{"formula": "Hf8Pt2N7", "sg": "R-3m", "xc": "r²SCAN", "computed band gap [eV]": 0.00}
{"formula": "GaKO2", "sg": "I-42d", "xc": "r2SCAN, over all directions", "electron effective mass m* [mₑ]": 0.41}
{"formula": "PtRhSb2", "sg": "Pnnm", "xc": "r²SCAN", "V/N [Å^3/atom]": 20.0}
{"formula": "WZn3O6", "sg": "I-42m", "xc": "HSE06", "computed smallest direct band-gap energy Eg,dir [eV]": 3.57, "computed fundamental gap including spin–orbit effects [eV]": 3.56}